Calculated properties

wurtzite AlN (P63mc), N on Al's site, charge +1, spin 1/2, about Cs symmetry, nucleus: Al with 4 N at 1.85 to 1.98 Å, 2.8 Å from the atom with the most spin, mean of 2 alike; HSE (remark: the isotropic part lacks core polarization); principal ²⁷Al hyperfine coupling of smallest magnitude: 29.5 MHz; aluminum-27 A-tensor principal value ranked second by magnitude: 29.9 MHz; principal ²⁷Al hyperfine coupling of largest magnitude: 39.8 MHz
α-Al2O3 (R-3c), Mg on Al's site next to interstitial H, charge +1, spin 1/2, about C1 symmetry, nucleus: Al with 6 O at 1.84 to 2.05 Å, 1.99 Å from the atom with the most spin; HSE (remark: this charge is never the stable one; the isotropic part lacks core polarization); principal ²⁷Al hyperfine coupling of smallest magnitude: -10.9 MHz; aluminum-27 A-tensor principal value ranked second by magnitude: -13.6 MHz; principal ²⁷Al hyperfine coupling of largest magnitude: -13.8 MHz